Computed values

gallium zinc oxide (amorphous, 1 Ga per 2 Zn), O atom (bonded to 2 Ga and 1 Zn; 3.38 Å from the defect) at an O vacancy holding two H (charge +2; as one H on metal and a hydroxyl; the missing O was bonded to 1 Ga and 3 Zn; nearest metals Zn at 1.7 Å, Zn at 2.0 Å, Zn at 2.9 Å, Ga at 3.0 Å and Zn at 3.1 Å) by HSE06 on r2SCAN geometries (remark: such values missed their lab check; a learned potential made the glass; includes a lasting rearrangement of the glass; the sign means little, as η is near 1) → quadrupole coupling C_Q of ¹⁷O 4.85 MHz
indium zinc oxide (amorphous, 2 In per 1 Zn), O atom (bonded to 3 In and 1 Zn at 2.02 to 2.38 Å), defect-free, quenched sample 7 by r2SCAN with semicore states (remark: such values missed their lab check; a learned potential made the glass) → quadrupole coupling C_Q of ¹⁷O 4.20 MHz